Experiment gives ZrAl3 (phase not stated) a work function of 3.31 eV (1400 K, approximate). r²SCAN predicts that a D023 zirconium trialuminide(001) slab (I4/mmm) (Al-terminated, with Zr beneath) has a work function of 4.17 eV. r²SCAN predicts that the (110) surface of ScPd2Pb (Fm-3m) (ending in ScPd2Pb over ScPd2Pb) has a work function of 4.04 eV. r²SCAN predicts that a FeSb₂O₆(001) slab (P4₂/mnm) (FeO₂-terminated, with SbO₂ beneath) has a work function of 5.25 eV. r²SCAN predicts that the (101) surface of LaRhIrGe2 (P4/nmm) (ending in 2 La over RhGe) has a work function of 2.26 eV. r²SCAN gives a CaRhBN(101) slab (P4/nmm) (Ca-terminated, with Rh beneath) a work function of 3.02 eV. r²SCAN predicts that a (101) slab of TaP (tantalum monophosphide) (I4₁md) (terminated by half a layer of P, with P and Ta beneath) has a work function of 5.37 eV. r²SCAN gives an Y₂Co₂Cu(101) slab (Immm) (Y-terminated, with 2 Co beneath) a work function of 2.44 eV. r²SCAN gives an YTa₆C₃S₆(001) slab (C2/m) (terminated by half a layer of Y, with 3 S beneath) a work function of 2.61 eV.